First-principles data

At the MVS level, Sn2HfMg (R-3m, No. 166) shows a density of states within about 0.2 eV of the Fermi level of 0.349 states/eV per atom and a mean Fermi velocity of 8.910 10⁵ m/s.